First-principles data

aqueous [La(H3SiO4)2(H2O)6]⁺, square antiprismatic, singlet, ligand bound by 2 O, protonated at O ×6; ligand, in any protonation state: silicate by ωB97M-V/SMD//B3LYP-D4 with no outer waters -> minimum La–O(ligand) Wiberg bond order 0.41, greatest La–O bond order (Wiberg) to the ligand 0.48, minimum La–water Wiberg bond order 0.22, maximum La–OH₂ Wiberg bond index 0.25